Computed values

When gaseous NiCl2(C2H4)⁻ (doublet, anion of: dichloro(ethylene)nickel) is calculated with ωB97X-D3(BJ), the Ni-Cl distance (center to ligand) is 2.254 Å, the Ni-C distance (center to ligand) is 2.072 Å, the C2H4-Ni-Cl angle is 108 degrees and the Cl-Ni-Cl angle is 144 degrees.
We ran r²SCAN on diffusion of the As interstitial or interstitialcy along the Σ19 (331)[1-10] symmetric tilt grain boundary in diamond-cubic Si (q = 0) (remark: not checked against measurements; may depend on the cell's width) and found that its migration barrier (along [11-6]) is 2.50 eV, its migration barrier in the easiest direction minus the bulk's is 0.53 eV and its migration barrier in the easiest direction minus the bulk's, plus the segregation energy is -1.47 eV.
When gaseous CaO (name: calcium monoxide) is calculated with ωB97X-D3(BJ), the Ca-O distance is 1.804 Å.
When the (100) surface of Ir (space group Fm-3m) (15.4 Å slab, relaxed in the 1×1 cell, cut between atomic planes 1.92 Å apart, for the outermost Ir atom) is calculated with r²SCAN, the outward displacement from the bulk site is -0.08 Å, the lateral displacement from the bulk site is 0.00 Å, the Bader charge is -0.06 e and the shortest Ir-Ir distance is 2.642 Å.